{"formula": "a-In2O3", "case": "O atom (bonded to 3 In; 3.46 Å from the defect) at interstitial H (charge +1; as a hydroxyl; nearest metals In at 2.6 Å, In at 2.7 Å, In at 3.1 Å, In at 3.3 Å and In at 3.4 Å)", "xc": "HSE06 on r²SCAN geometries", "remark": "such values missed their lab check; a learned potential made the glass; includes a lasting rearrangement of the glass", "¹⁷O C_Q [MHz]": 4.52}
{"formula": "amorphous In-Ga-Zn oxide (In:Ga:Zn = 1:2:1)", "case": "O atom (bonded to 1 In, 1 Ga and 1 Zn; 3.24 Å from the defect) at interstitial H (charge -1; as a hydroxyl; nearest metals Zn at 2.5 Å, Ga at 2.5 Å, Ga at 2.6 Å, Zn at 2.9 Å and Ga at 3.1 Å)", "xc": "HSE06 on r²SCAN geometries", "remark": "such values missed their lab check; a learned potential made the glass; it may ionize in a larger cell; metals trap two of the electrons, and in HSE06 such forms are almost never as stable as charge +1; includes a lasting rearrangement of the glass", "¹⁷O C_Q [MHz]": 6.38}
{"formula": "amorphous In-Ga-Zn oxide (In:Ga:Zn = 2:3:1)", "case": "O atom (bonded to 1 In and 2 Ga at 1.83 to 2.09 Å), defect-free, quenched sample 5", "xc": "HSE06 on r²SCAN geometries", "remark": "such values missed their lab check; a learned potential made the glass", "¹⁷O C_Q [MHz]": 4.82}
{"formula": "amorphous mixed oxide of indium, gallium and zinc in the atomic proportions 4:1:1", "case": "O atom (bonded to 3 In and 1 Ga; 2.52 Å from the defect) at interstitial H (charge -1; as a hydroxyl; nearest metals Zn at 2.3 Å, In at 2.6 Å, In at 2.6 Å, Zn at 2.9 Å and In at 3.0 Å)", "xc": "HSE06 on r²SCAN geometries", "remark": "such values missed their lab check; a learned potential made the glass; it may ionize in a larger cell; metals trap two of the electrons, and in HSE06 such forms are almost never as stable as charge +1; the sign means little, as η is near 1", "¹⁷O C_Q [MHz]": 2.80}
{"formula": "non-crystalline Ga-Zn oxide of metal composition Ga:Zn = 1:5", "case": "O atom (bonded to 4 Zn at 1.92 to 2.12 Å), defect-free, quenched sample 3", "xc": "r2SCAN", "remark": "such values missed their lab check; a learned potential made the glass", "¹⁷O C_Q [MHz]": 3.62, "quadrupole asymmetry parameter η": 0.87}
{"formula": "amorphous mixed oxide of indium, gallium and zinc in the atomic proportions 2:1:2", "case": "O atom (bonded to 1 Ga and 2 Zn; 2.77 Å from the defect) at interstitial H (charge -1; as H on metal; nearest metals Zn at 1.6 Å, Ga at 2.9 Å, In at 3.0 Å, Zn at 3.0 Å and In at 3.5 Å)", "xc": "r2SCAN", "remark": "such values missed their lab check; a learned potential made the glass; usually not the lowest form at this charge", "¹⁷O C_Q [MHz]": 5.06, "quadrupole asymmetry parameter η": 0.43}
{"formula": "non-crystalline Ga-Zn oxide of metal composition Ga:Zn = 1:2", "case": "O atom (bonded to 1 Ga and 3 Zn at 1.84 to 2.14 Å), defect-free, quenched sample 6", "xc": "HSE06 on r²SCAN geometries", "remark": "such values missed their lab check; a learned potential made the glass", "¹⁷O C_Q [MHz]": 2.56}
{"formula": "non-crystalline In-Ga oxide of metal composition In:Ga = 3:1", "case": "O atom (bonded to 2 In and 1 Ga; 2.78 Å from the defect) at an O vacancy holding two H (charge 0; as two H on metals; the missing O was bonded to 2 In and 2 Ga; nearest metals Ga at 1.8 Å, In at 2.3 Å, Ga at 2.5 Å, In at 2.6 Å and Ga at 3.5 Å)", "xc": "LAK on r²SCAN geometries", "remark": "such values missed their lab check; a learned potential made the glass", "¹⁷O C_Q [MHz]": 4.49}